DFT results

[r2SCAN on r2SCAN+rVV10 geometries] clean, dimerized Si0.5Ge0.5(100) with p(2x2) dimer buckling, surface Si atom (bonded to Si and 2 Ge, and to C of the adsorbate; 0.5 Å below the adsorbate-free surface's top heavy atom) beside intact adsorbed hexafluorobutadiene, coverage 0.82 per nm² (remark: one random arrangement of the alloy): Bader charge of Si (ground state) = 0.73 e, Bader charge of Si (with the core hole, counting its charge) = -0.31 e
[r2SCAN on r2SCAN+rVV10 geometries] CoSi2(111) without adsorbates, its outer trilayer consisting of one Co plane between two Si planes, surface Si atom (bonded to 4 Co and 2 Si, and to Ti of the adsorbate; 1.4 Å below the adsorbate-free surface's top heavy atom) beside reacted TiI4 (split into I3Ti (on Co and Si) and I (on Co and Si)), coverage 0.91 per nm² (remark: other products may be lower): Bader charge of Si (ground state) = 0.44 e, Bader charge of Si (with the core hole, counting its charge) = -0.52 e
[r2SCAN on r2SCAN+rVV10 geometries] OH- and H-passivated Si(100)-2×1 (one of each per dimer, OH lining one side of the row and H the other), surface Si atom (bonded to O and 2 Si, and to O of the adsorbate; 1.4 Å below the adsorbate-free surface's top heavy atom) beside reacted SOCl2 (split into Cl2S (with no bond to the surface) and O (on Si)), coverage 0.85 per nm² (remark: the surface is metastable, as it has a lower form; other products may be lower): Bader charge of Si (ground state) = 1.71 e, Bader charge of Si (with the core hole, counting its charge) = 0.92 e
[r2SCAN on r2SCAN+rVV10 geometries] TiO2(101) (anatase, clean surface), Si atom (in F3Si; bonded to 3 F, and to O of the surface) of reacted SiF4 (split into F3Si (on O and Ti) and F (on Ti)), coverage 0.86 per nm² (remark: other products may be lower): Bader charge of Si (ground state) = 3.25 e, Bader charge of Si (with the core hole, counting its charge) = 3.57 e, adsorbate's gain of Bader electrons with the core hole (which overstates the charge transfer) = 0.31